Computed values

Crystal & Case & Method & Remark & Result \\
\hline
polar orthorhombic (Pca21) Hf0.5Zr0.5O2 with Ga on 3.12% of the cation sites and P on 3.12% of the cation sites & unstressed, a single quasi-random Hf15Zr15GaPO64 supercell, uniform P reversal in which polar and spacer layers trade places & r2SCAN & not checked against measurements; another path to the same state is lower & activation barrier for ferroelectric switching 49.9 meV per formula unit \\
interstitial C near the interface of nitrided SiO2 on the polar faces of 4H-SiC & 0.6 Å into the amorphous SiO2 from interface 2, the C face, (000-1), of 4H-SiC against nitrided SiO2, bonded to 2 C at charge +2, bonded to 1 C + 3 Si at charge -2 & HISS & one site in one model; includes a wider rearrangement of the stack; its rebonding leaves an atom further out short of a bond; the defect moves or rebonds away from this site; not converged with the cell's size; the same calculation in HSE06 missed its lab check & Fermi level above the 4H-SiC VBM at which charge states +1 and 0 have equal formation energy 1.76 eV \\